Computed values

[r²SCAN+rVV10] Hg₂C₂S₃I₄ [P2₁/c, no. 14]: E_form = -0.04 eV atom⁻¹
[r2SCAN] Pd6Ag5S [Immm]: E_form = -0.10 eV atom⁻¹
[r2SCAN] ordered Hf₀.₅Ti₀.₅Zn [Fm-3m, no. 225]: E_form = -0.22 eV atom⁻¹
[r²SCAN+rVV10] Rb2CaHg2Se4 [C2/m]: E_form = -1.14 eV atom⁻¹